With r²SCAN, we obtain for In2(CN2)3 (space group R-3c, #167) an electronic contribution to the dielectric constant of 3.82, a frequency of the lowest-lying optic mode at the zone centre of 55 cm^-1, a highest optical phonon frequency for q → 0 including the nonanalytic term of 2261 cm^-1, a frequency of the softest polar mode of 143 cm^-1 and a birefringence Δn at zero frequency of 1.27.

With r²SCAN, we obtain for rubidium tetraperoxotantalate (space group I-42m, #121) an electronic contribution to the dielectric constant of 2.61, a frequency of the lowest-lying optic mode at the zone centre of 41 cm^-1 and a highest optical phonon frequency for q → 0 including the nonanalytic term of 901 cm^-1.

Calculations on Lu3GaZr2F20 (space group P1, #1) with r²SCAN yield an electronic contribution to the dielectric constant of 2.22, a frequency of the lowest-lying optic mode at the zone centre of 41 cm^-1 and a highest optical phonon frequency for q → 0 including the nonanalytic term of 660 cm^-1.

With r²SCAN, we obtain for KScMo2O8 (space group P-3m1) an electronic contribution to the dielectric constant of 3.13, a frequency of the lowest-lying optic mode at the zone centre of 52 cm^-1, a highest optical phonon frequency for q → 0 including the nonanalytic term of 986 cm^-1 and a mean polar phonon frequency of 138 cm^-1.

With r²SCAN, we obtain for LiSrP (space group P-6m2) an electronic contribution to the dielectric constant of 7.07.

Calculations on ZnAs2O3Cl2 (space group Pnma) with r²SCAN yield an electronic contribution to the dielectric constant of 3.74.

With r²SCAN, we obtain for rutile titanium dioxide an electronic contribution to the dielectric constant of 7.00, a lowest optical phonon frequency of 75 cm^-1, a highest optical phonon frequency for q → 0 including the nonanalytic term of 811 cm^-1, a greatest of the three principal refractive indices of 2.80 and a largest principal Born effective charge of Ti of 7.48 e. In the lab, it shows an electronic permittivity of 7.33 (rutile, low temperature).

With r²SCAN, we obtain for Cs2PtF6 (space group P-3m1) an electronic contribution to the dielectric constant of 2.46, a frequency of the lowest-lying optic mode at the zone centre of 58 cm^-1 and a highest optical phonon frequency for q → 0 including the nonanalytic term of 593 cm^-1.

Calculations on vanadium dioxyfluoride (space group Cc, #9) with r²SCAN yield an electronic contribution to the dielectric constant of 5.15.

Calculations on Al(SCN)S (space group Pmn21, #31) with r²SCAN yield an electronic contribution to the dielectric constant of 3.79.

With r²SCAN, we obtain for AsF3 (space group Pna21) an electronic contribution to the dielectric constant of 2.15, a frequency of the lowest-lying optic mode at the zone centre of 28 cm^-1, a highest optical phonon frequency for q → 0 including the nonanalytic term of 709 cm^-1 and a mean polar phonon frequency of 112 cm^-1.

With r²SCAN, we obtain for YBiMoO6 (space group Pca21, #29) an electronic contribution to the dielectric constant of 4.89, a frequency of the lowest-lying optic mode at the zone centre of 46 cm^-1, a highest optical phonon frequency for q → 0 including the nonanalytic term of 910 cm^-1 and a mean polar phonon frequency of 104 cm^-1.

Calculations on NaTl2ScF6 (space group Fm-3m) with r²SCAN yield an electronic contribution to the dielectric constant of 2.88, a lowest optical phonon frequency of 41 cm^-1 and a maximum phonon frequency ω_max of 529 cm^-1.

With r²SCAN, we obtain for KAlTe2 (space group I4/mcm, #140) an electronic contribution to the dielectric constant of 5.71.

With r²SCAN, we obtain for ThPtGe (space group F-43m) an electronic contribution to the dielectric constant of 24.45, a frequency of the lowest-lying optic mode at the zone centre of 104 cm^-1 and a maximum phonon frequency ω_max of 155 cm^-1.

Calculations on NiSi3P4 (space group I-42m, #121) with r²SCAN yield an electronic contribution to the dielectric constant of 15.93.

Calculations on barium tetrafluoroborate (space group C2/m, #12) with r²SCAN yield an electronic contribution to the dielectric constant of 2.04.

With r²SCAN, we obtain for zinc cyanide (space group P-43m, #215) an electronic contribution to the dielectric constant of 2.21, a frequency of the lowest-lying optic mode at the zone centre of 64 cm^-1, a highest optical phonon frequency for q → 0 including the nonanalytic term of 2285 cm^-1 and a mean polar phonon frequency of 206 cm^-1.

Calculations on CuBe2GaS4 (space group I-4, #82) with r²SCAN yield an electronic contribution to the dielectric constant of 5.95, a frequency of the lowest-lying optic mode at the zone centre of 114 cm^-1, a highest optical phonon frequency for q → 0 including the nonanalytic term of 593 cm^-1 and a mean polar phonon frequency of 278 cm^-1.

Calculations on Lu2ZrO5 (space group I-4m2, #119) with r²SCAN yield an electronic contribution to the dielectric constant of 4.36, a frequency of the lowest-lying optic mode at the zone centre of 55 cm^-1, a highest optical phonon frequency for q → 0 including the nonanalytic term of 716 cm^-1 and a mean polar phonon frequency of 72 cm^-1.

Calculations on K3Bi2(AsO4)3 (space group C2/c, #15) with r²SCAN yield an electronic contribution to the dielectric constant of 3.46, a frequency of the lowest-lying optic mode at the zone centre of 46 cm^-1 and a highest optical phonon frequency for q → 0 including the nonanalytic term of 884 cm^-1.

With r²SCAN, we obtain for KSeCN (space group P-1) an electronic contribution to the dielectric constant of 2.80.

With HSE, we obtain for KCuO (space group I4/mmm, #139) an electronic contribution to the dielectric constant of 3.18, a frequency of the lowest-lying optic mode at the zone centre of 63 cm^-1 and a highest optical phonon frequency for q → 0 including the nonanalytic term of 636 cm^-1.

With r²SCAN, we obtain for gallium phosphide an electronic contribution to the dielectric constant of 9.36, a frequency of the lowest-lying optic mode at the zone centre of 360 cm^-1, a highest optical phonon frequency for q → 0 including the nonanalytic term of 397 cm^-1 and a dielectric factor 1/ε∞ − 1/ε0 in the Fröhlich coupling of 0.0190. Experiment gives it an electronic permittivity of 9.04 (zincblende).